Task: estimate the r2SCAN result for TaNb5As2P4 (Cm, #8).
Answer: density of states within about 0.4 eV of the Fermi level 0.219 states/eV per atom

Q: What does r2SCAN+rVV10 give for the (11-20) facet of IrRh2CoAl4 (R-3m, #166) (6.2 Å film)?
A: The computed band gap is 0.00 eV.

Q: What does HSE06 give for the (11-20) facet of BaCuSi (P-6m2, #187) (10.3 Å film)?
A: The computed band gap is 0.00 eV.

Task: estimate the r2SCAN+D4 result for the (100) facet of Al5P2As3 (C2, #5) (8.8 Å film).
Answer: ionization energy 5.10 eV

Task: estimate the N12 result for an Ag substitutional on Bi in tetradymite-type Bi2Se2Te (1 in 14) (remark: doubtful: it includes the strain energy of another functional's geometry).
Answer: substitution energy 1.89 eV

Q: What does r2SCAN+rVV10 give for CoNiAs (F-43m, #216)?
A: The formation energy is -0.11 eV per atom.

Task: estimate the mBEEF result for a neutral Cd vacancy (site 2 of 3) in Cd3HgZn2Se6 (Cm) (36-atom cell) (remark: doubtful: the moment doesn't fit the electron count, so bands are partly filled on this k-mesh).
Answer: net spin moment of the cell 0.993 μB and largest spin moment on one atom 0.168 μB

Task: estimate the HSE06 result for the (010) facet of CuBSe2 (Pna2_1, #33) (11.0 Å film).
Answer: ionization energy 5.77 eV